YPdAl [Pnma], r2SCAN structure, axes b < a < c / HSE06 hybrid DFT / areal ballistic conductance for transport normal to the (111) plane: 0.403 ×10¹⁵ S/m²
Ca5Pt3 [#140], r2SCAN structure / r2SCAN+SOC / areal ballistic conductance for transport normal to the (001) plane: 0.234 ×10¹⁵ S/m² / areal ballistic conductance for transport normal to the (100) plane: 0.187 ×10¹⁵ S/m² / areal ballistic conductance for transport normal to the (110) plane: 0.186 ×10¹⁵ S/m² / areal ballistic conductance for transport normal to the (101) plane: 0.221 ×10¹⁵ S/m² / areal ballistic conductance for transport normal to the (111) plane: 0.212 ×10¹⁵ S/m²
CsCl-type SrCd, r2SCAN structure / LAK / areal ballistic conductance for transport normal to the (001) plane: 0.491 ×10¹⁵ S/m² / areal ballistic conductance for transport normal to the (110) plane: 0.558 ×10¹⁵ S/m² / areal ballistic conductance for transport normal to the (111) plane: 0.596 ×10¹⁵ S/m²
YPd2Si [Pnma], r2SCAN structure, axes c < b < a / HSE06 hybrid DFT / areal ballistic conductance for transport normal to the (111) plane: 0.230 ×10¹⁵ S/m²
Mg4Rh7As6 [#229], r2SCAN structure / r2SCAN+SOC / areal ballistic conductance for transport normal to the (001) plane: 0.242 ×10¹⁵ S/m² / areal ballistic conductance for transport normal to the (110) plane: 0.258 ×10¹⁵ S/m² / areal ballistic conductance for transport normal to the (111) plane: 0.266 ×10¹⁵ S/m²
NbRh3 [#194] / HSE06 hybrid DFT (remark: not checked against measurements) / areal ballistic conductance for transport normal to the (0001) plane: 0.799 ×10¹⁵ S/m² / areal ballistic conductance for transport normal to the (10-10) plane: 0.705 ×10¹⁵ S/m² / areal ballistic conductance for transport normal to the (11-20) plane: 0.701 ×10¹⁵ S/m² / areal ballistic conductance for transport normal to the (10-11) plane: 0.839 ×10¹⁵ S/m² / mean ballistic G/A, averaged over all planes: 0.787 ×10¹⁵ S/m²
Mg2Cu [#70], with a the shortest axis and c the longest / r2SCAN+SOC (remark: not checked against measurements) / areal ballistic conductance for transport normal to the (111) plane: 0.561 ×10¹⁵ S/m² / mean ballistic G/A, averaged over all planes: 0.532 ×10¹⁵ S/m²
Y3Ni6Ga2 [Im-3m], r2SCAN structure / LAK / areal ballistic conductance for transport normal to the (001) plane: 0.278 ×10¹⁵ S/m² / areal ballistic conductance for transport normal to the (110) plane: 0.284 ×10¹⁵ S/m² / areal ballistic conductance for transport normal to the (111) plane: 0.287 ×10¹⁵ S/m²
NbPd2 [#71] / RPBE (remark: not checked against measurements) / areal ballistic conductance for transport normal to the (001) plane: 0.570 ×10¹⁵ S/m² / areal ballistic conductance for transport normal to the (100) plane: 1.02 ×10¹⁵ S/m² / areal ballistic conductance for transport normal to the (010) plane: 0.890 ×10¹⁵ S/m² / areal ballistic conductance for transport normal to the (110) plane: 0.991 ×10¹⁵ S/m² / areal ballistic conductance for transport normal to the (101) plane: 1.00 ×10¹⁵ S/m² / areal ballistic conductance for transport normal to the (011) plane: 0.842 ×10¹⁵ S/m²
LaIr2B2C [#139], r2SCAN structure / LAK / areal ballistic conductance for transport normal to the (001) plane: 0.459 ×10¹⁵ S/m² / areal ballistic conductance for transport normal to the (100) plane: 0.641 ×10¹⁵ S/m² / areal ballistic conductance for transport normal to the (110) plane: 0.633 ×10¹⁵ S/m² / areal ballistic conductance for transport normal to the (101) plane: 0.619 ×10¹⁵ S/m² / areal ballistic conductance for transport normal to the (111) plane: 0.624 ×10¹⁵ S/m²
NbNiAs2 [#62], r2SCAN structure, axes b < a < c / DFT (PBEsol) / areal ballistic conductance for transport normal to the (111) plane: 0.331 ×10¹⁵ S/m²
Ti2SnC MAX phase / r2SCAN+SOC (remark: not checked against measurements) / areal ballistic conductance for transport normal to the (0001) plane: 0.307 ×10¹⁵ S/m² / areal ballistic conductance for transport normal to the (10-10) plane: 0.638 ×10¹⁵ S/m² / areal ballistic conductance for transport normal to the (11-20) plane: 0.639 ×10¹⁵ S/m² / areal ballistic conductance for transport normal to the (10-11) plane: 0.640 ×10¹⁵ S/m² / mean ballistic G/A, averaged over all planes: 0.568 ×10¹⁵ S/m²
hexagonal Cu3P, r2SCAN structure / LAK / areal ballistic conductance for transport normal to the (0001) plane: 0.0938 ×10¹⁵ S/m² / areal ballistic conductance for transport normal to the (10-10) plane: 0.104 ×10¹⁵ S/m² / areal ballistic conductance for transport normal to the (11-20) plane: 0.106 ×10¹⁵ S/m² / areal ballistic conductance for transport normal to the (10-11) plane: 0.101 ×10¹⁵ S/m²
NaCl-type ScBi, r2SCAN structure / r2SCAN meta-GGA (remark: without dispersion, so weakly bound layers or chains may lie too far apart) / areal ballistic conductance for transport normal to the (001) plane: 0.136 ×10¹⁵ S/m² / areal ballistic conductance for transport normal to the (110) plane: 0.139 ×10¹⁵ S/m² / areal ballistic conductance for transport normal to the (111) plane: 0.142 ×10¹⁵ S/m²
SrHg2 [#191], r2SCAN structure / LAK (remark: the lattice has imaginary phonons at 295 K in one or more functionals) / areal ballistic conductance for transport normal to the (0001) plane: 0.376 ×10¹⁵ S/m² / areal ballistic conductance for transport normal to the (10-10) plane: 0.440 ×10¹⁵ S/m² / areal ballistic conductance for transport normal to the (11-20) plane: 0.428 ×10¹⁵ S/m² / areal ballistic conductance for transport normal to the (10-11) plane: 0.463 ×10¹⁵ S/m²
ZrPt [Cmcm], r2SCAN structure, axes a < c < b / HSE06 hybrid DFT (remark: the lattice has imaginary phonons at 295 K in one or more functionals) / areal ballistic conductance for transport normal to the (111) plane: 0.453 ×10¹⁵ S/m²
ZrMoGe [Pnma], r2SCAN structure, axes b < a < c / r2SCAN+SOC / areal ballistic conductance for transport normal to the (001) plane: 0.335 ×10¹⁵ S/m² / areal ballistic conductance for transport normal to the (100) plane: 0.366 ×10¹⁵ S/m² / areal ballistic conductance for transport normal to the (010) plane: 0.278 ×10¹⁵ S/m² / areal ballistic conductance for transport normal to the (110) plane: 0.293 ×10¹⁵ S/m² / areal ballistic conductance for transport normal to the (101) plane: 0.348 ×10¹⁵ S/m² / areal ballistic conductance for transport normal to the (011) plane: 0.282 ×10¹⁵ S/m²
La3Pd4Zn4 [#71], r2SCAN structure, axes a < b < c / r2SCAN+SOC / areal ballistic conductance for transport normal to the (001) plane: 0.312 ×10¹⁵ S/m² / areal ballistic conductance for transport normal to the (100) plane: 0.490 ×10¹⁵ S/m² / areal ballistic conductance for transport normal to the (010) plane: 0.382 ×10¹⁵ S/m² / areal ballistic conductance for transport normal to the (110) plane: 0.486 ×10¹⁵ S/m² / areal ballistic conductance for transport normal to the (101) plane: 0.484 ×10¹⁵ S/m² / areal ballistic conductance for transport normal to the (011) plane: 0.368 ×10¹⁵ S/m²
LaPtAl [#62], r2SCAN structure, axes b < a < c / DFT (PBEsol) / areal ballistic conductance for transport normal to the (111) plane: 0.277 ×10¹⁵ S/m²
Y2Ir3Ge5 [#72], r2SCAN structure, axes c < a < b / LAK / areal ballistic conductance for transport normal to the (001) plane: 0.245 ×10¹⁵ S/m² / areal ballistic conductance for transport normal to the (100) plane: 0.222 ×10¹⁵ S/m² / areal ballistic conductance for transport normal to the (010) plane: 0.250 ×10¹⁵ S/m² / areal ballistic conductance for transport normal to the (110) plane: 0.247 ×10¹⁵ S/m² / areal ballistic conductance for transport normal to the (101) plane: 0.240 ×10¹⁵ S/m² / areal ballistic conductance for transport normal to the (011) plane: 0.251 ×10¹⁵ S/m²
Ag2ScAl [#225] / r2SCAN+SOC (remark: not checked against measurements) / areal ballistic conductance for transport normal to the (001) plane: 0.505 ×10¹⁵ S/m² / areal ballistic conductance for transport normal to the (110) plane: 0.521 ×10¹⁵ S/m² / areal ballistic conductance for transport normal to the (111) plane: 0.556 ×10¹⁵ S/m² / mean ballistic G/A, averaged over all planes: 0.530 ×10¹⁵ S/m²
CsCl-type ScAg / LAK (remark: not checked against measurements) / areal ballistic conductance for transport normal to the (001) plane: 0.701 ×10¹⁵ S/m² / areal ballistic conductance for transport normal to the (110) plane: 0.796 ×10¹⁵ S/m² / areal ballistic conductance for transport normal to the (111) plane: 0.844 ×10¹⁵ S/m² / mean ballistic G/A, averaged over all planes: 0.787 ×10¹⁵ S/m²
CaCo2Si2 [#139] / HSE06 hybrid DFT (remark: not checked against measurements; this method has a lower state, which isn't used) / areal ballistic conductance for transport normal to the (001) plane: 0.552 ×10¹⁵ S/m² / areal ballistic conductance for transport normal to the (100) plane: 0.408 ×10¹⁵ S/m² / areal ballistic conductance for transport normal to the (110) plane: 0.400 ×10¹⁵ S/m² / areal ballistic conductance for transport normal to the (101) plane: 0.440 ×10¹⁵ S/m² / areal ballistic conductance for transport normal to the (111) plane: 0.411 ×10¹⁵ S/m² / mean ballistic G/A, averaged over all planes: 0.456 ×10¹⁵ S/m²
LaSn2 [Cmmm], r2SCAN structure, axes a < c < b / LAK / areal ballistic conductance for transport normal to the (001) plane: 0.382 ×10¹⁵ S/m² / areal ballistic conductance for transport normal to the (100) plane: 0.450 ×10¹⁵ S/m² / areal ballistic conductance for transport normal to the (010) plane: 0.293 ×10¹⁵ S/m² / areal ballistic conductance for transport normal to the (110) plane: 0.441 ×10¹⁵ S/m² / areal ballistic conductance for transport normal to the (101) plane: 0.406 ×10¹⁵ S/m² / areal ballistic conductance for transport normal to the (011) plane: 0.379 ×10¹⁵ S/m²
SrPdIn4 [Cmcm], r2SCAN structure, axes a < c < b / r2SCAN meta-GGA / areal ballistic conductance for transport normal to the (001) plane: 0.415 ×10¹⁵ S/m² / areal ballistic conductance for transport normal to the (100) plane: 0.524 ×10¹⁵ S/m² / areal ballistic conductance for transport normal to the (010) plane: 0.370 ×10¹⁵ S/m² / areal ballistic conductance for transport normal to the (110) plane: 0.518 ×10¹⁵ S/m² / areal ballistic conductance for transport normal to the (101) plane: 0.493 ×10¹⁵ S/m² / areal ballistic conductance for transport normal to the (011) plane: 0.420 ×10¹⁵ S/m²
SrPtIn [#62], r2SCAN structure, axes b < a < c / LAK / areal ballistic conductance for transport normal to the (001) plane: 0.302 ×10¹⁵ S/m² / areal ballistic conductance for transport normal to the (100) plane: 0.331 ×10¹⁵ S/m² / areal ballistic conductance for transport normal to the (010) plane: 0.499 ×10¹⁵ S/m² / areal ballistic conductance for transport normal to the (110) plane: 0.480 ×10¹⁵ S/m² / areal ballistic conductance for transport normal to the (101) plane: 0.319 ×10¹⁵ S/m² / areal ballistic conductance for transport normal to the (011) plane: 0.462 ×10¹⁵ S/m²
CaAuIn2 [#63], r2SCAN structure, axes a < c < b / DFT (PBEsol) / areal ballistic conductance for transport normal to the (111) plane: 0.406 ×10¹⁵ S/m²
beta-WB / HSE06 hybrid DFT (remark: not checked against measurements) / areal ballistic conductance for transport normal to the (001) plane: 1.23 ×10¹⁵ S/m² / areal ballistic conductance for transport normal to the (100) plane: 0.879 ×10¹⁵ S/m² / areal ballistic conductance for transport normal to the (010) plane: 0.946 ×10¹⁵ S/m² / areal ballistic conductance for transport normal to the (110) plane: 0.900 ×10¹⁵ S/m² / areal ballistic conductance for transport normal to the (101) plane: 1.03 ×10¹⁵ S/m² / areal ballistic conductance for transport normal to the (011) plane: 1.19 ×10¹⁵ S/m²
RhIn3 [#136], r2SCAN structure / LAK / areal ballistic conductance for transport normal to the (001) plane: 0.213 ×10¹⁵ S/m² / areal ballistic conductance for transport normal to the (100) plane: 0.173 ×10¹⁵ S/m² / areal ballistic conductance for transport normal to the (110) plane: 0.162 ×10¹⁵ S/m² / areal ballistic conductance for transport normal to the (101) plane: 0.187 ×10¹⁵ S/m² / areal ballistic conductance for transport normal to the (111) plane: 0.181 ×10¹⁵ S/m²
SnNb3S6 [#182], r2SCAN structure / r2SCAN+SOC / areal ballistic conductance for transport normal to the (0001) plane: 0.0512 ×10¹⁵ S/m² / areal ballistic conductance for transport normal to the (10-10) plane: 0.251 ×10¹⁵ S/m² / areal ballistic conductance for transport normal to the (11-20) plane: 0.251 ×10¹⁵ S/m² / areal ballistic conductance for transport normal to the (10-11) plane: 0.238 ×10¹⁵ S/m²
Pd2Tl [#62], r2SCAN structure, axes b < a < c / r2SCAN+SOC / areal ballistic conductance for transport normal to the (001) plane: 0.587 ×10¹⁵ S/m² / areal ballistic conductance for transport normal to the (100) plane: 0.310 ×10¹⁵ S/m² / areal ballistic conductance for transport normal to the (010) plane: 0.509 ×10¹⁵ S/m² / areal ballistic conductance for transport normal to the (110) plane: 0.455 ×10¹⁵ S/m² / areal ballistic conductance for transport normal to the (101) plane: 0.423 ×10¹⁵ S/m² / areal ballistic conductance for transport normal to the (011) plane: 0.568 ×10¹⁵ S/m²
Mg2Hg [#62], r2SCAN structure, axes b < a < c / HSE06 hybrid DFT / areal ballistic conductance for transport normal to the (111) plane: 0.601 ×10¹⁵ S/m²